{"compound": "Ra2YPO6", "space_group": "Fm-3m", "method": "HSE06", "calculated direct band gap [eV]": 6.177}
{"compound": "Hf2Zr4TiVN4", "space_group": "Imm2", "method": "AM05", "remark": "doubtful: it includes the strain energy of another functional's geometry", "heat of formation [eV per atom]": -1.39}
{"compound": "RbSbTe2", "space_group": "R3m", "method": "PET-MAD-S 1.6 (machine-learned potential)", "wavenumber of the lowest-lying optical phonon at the Brillouin zone centre (negative if imaginary) [1/cm]": 42.76}
{"compound": "ScGaCO", "space_group": "P63mc", "method": "LDA", "heat of formation [eV per atom]": -1.53}
{"compound": "tetrataenite (NiFe)", "system": "-3% strain applied along the [100] axis", "method": "LDA", "remark": "doubtful", "energy relative to the unstrained structure [meV atom⁻¹]": 11.78}
{"compound": "Ca2AlNbO6", "space_group": "I4/m", "system": "on the lattice of Sr2AlNbO6", "method": "HSE06", "wavenumber of the lowest-lying optical phonon at the Brillouin zone centre (negative if imaginary) [1/cm]": -106.0}
{"compound": "Pd7Li", "space_group": "Fm-3m", "system": "same cell size and shape as Pd7Ni", "method": "TM", "mean density of states in a window of roughly ±0.2 eV centred on EF [states/eV per atom]": 1.456}
{"compound": "PdF4", "space_group": "Fdd2", "system": "+2.4% (001) biaxial strain, out-of-plane dimension fixed", "method": "r²SCAN+D3(BJ)-ATM", "remark": "without LO-TO splitting", "maximum zone-center phonon frequency (no LO-TO splitting) [1/cm]": 666}
{"compound": "Zn5OSe4", "space_group": "I-4m2", "method": "MACE-MPA-0+D3(BJ) (machine-learned potential)", "wavenumber of the lowest-lying optical phonon at the Brillouin zone centre (negative if imaginary) [1/cm]": 44.27}
{"compound": "Ge3S3SeTe2", "space_group": "P31m", "system": "same cell size and shape as Hf3S3SeTe2", "method": "r²SCAN+D3(BJ)", "mean nearest-neighbour distance [Å]": 2.541, "Ge-site bond length averaged over the 6 nearest neighbours [Å]": 2.628}
{"compound": "Ti2MoRu", "space_group": "P4/mmm", "method": "SevenNet-0 (machine-learned potential)", "wavenumber of the lowest-lying optical phonon at the Brillouin zone centre (negative if imaginary) [1/cm]": 83.06}
{"compound": "Ba2SSe", "space_group": "R-3m", "system": "-0.8% strain applied along the [0001] axis", "method": "N12-SX", "calculated direct band gap [eV]": 3.233}
{"compound": "Ag10PtAu", "space_group": "Fmmm", "system": "+3% (100) biaxial strain, out-of-plane dimension fixed", "method": "SOGGA", "calculated bandgap [eV]": 0.00}
{"compound": "CuF3", "space_group": "P6322", "method": "r²SCAN", "remark": "without LO-TO splitting", "maximum zone-center phonon frequency (no LO-TO splitting) [1/cm]": 537}
{"compound": "TiZrNb2Si2", "space_group": "I4mm", "method": "MACE-MPA-0 (machine-learned potential)", "remark": "without LO-TO splitting", "maximum zone-center phonon frequency (no LO-TO splitting) [1/cm]": 330}
{"compound": "MgLa4Zn", "space_group": "P4/mmm", "method": "PBEsol", "remark": "without LO-TO splitting", "maximum zone-center phonon frequency (no LO-TO splitting) [1/cm]": 206}